Calculated properties

diamond (carbon), substitutional zirconium (Zr_C), charge -1, spin 1/2, about D2d symmetry, nucleus: C with 4 C at 1.54 to 1.55 Å, 4.37 Å from the atom with the most spin, mean of 8 alike by DD-PBE0 on HSE06 geometries → ¹³C isotropic hyperfine parameter a_iso 7.53 MHz, dipolar ¹³C hyperfine coupling constant T (A∥ = a_iso + 2T) 0.40 MHz, N↑ − N↓ in the atom's Voronoi cell 0.004 electrons
4H-silicon carbide [P63mc], selenium on the carbon site (Se_C), 4H polytype, charge +1, spin 1/2, on the hexagonal site of C, about Cs symmetry, nucleus: C with 4 Si at 1.84 to 1.89 Å, 1.84 Å from the atom with the most spin by PBEsol on HSE06 geometries → ¹³C isotropic hyperfine parameter a_iso 47.6 MHz, dipolar ¹³C hyperfine coupling constant T (A∥ = a_iso + 2T) 0.77 MHz, N↑ − N↓ in the atom's Voronoi cell 0.027 electrons